Simulation summary

Cl at the asymmetric 52.2° grain boundary (3 -4 0)/(2 -11 10) (Σ75) in bcc Mo, lowest arrangement found, 5.37 solute atoms per nm² | GGA-PBEsol (remark: not checked against measurements; the solute changed the boundary's structure; a lower structure may exist) | mean E_seg per solute from the lowest-energy site in bulk Mo, negative if bound: -3.17 eV
polar orthorhombic (Pca21) HfO2 with Ti on 6.25% of the cation sites, (001) film, +1% epitaxial strain, one Hf30Ti2O64 SQS supercell | r2SCAN+rVV10 (remark: not checked against measurements) | one third of the trace of the static dielectric tensor at fixed strain: 24.5 | ε⊥ (static, normal to the film plane, fixed strain): 25.2 | mean electronic dielectric constant: 4.85 | static dielectric constant for E ∥ a (long axis), clamped cell: 21.0 | εb at fixed strain (static): 27.2 | static dielectric constant along the polar c axis at fixed strain: 25.2
amorphous Zr61Ni39 with an Ni vacancy, site-averaged | PBEsol on r2SCAN geometries (remark: not checked against measurements; a learned potential made the glass; only 2 sites gave a value; sites were chosen for an easy hop of the host's atom) | vacancy hopping barrier through exchange with a neighbouring Ni atom: 0.26 eV
neutral Ti atom interacting with a neutral Ge atom in vacuum, lowest-energy state found, with respect to the isolated atoms | scalar-relativistic CCSD(T) (remark: not checked against measurements) | interaction energy ΔE_int at 0.6 Å: 659.7 eV | interaction energy ΔE_int at 0.7 Å: 392.7 eV | interaction energy ΔE_int at 0.8 Å: 248.8 eV | interaction energy ΔE_int at 0.9 Å: 160.4 eV | interaction energy ΔE_int at 1 Å: 102.9 eV | interaction energy ΔE_int at 1.1 Å: 65.95 eV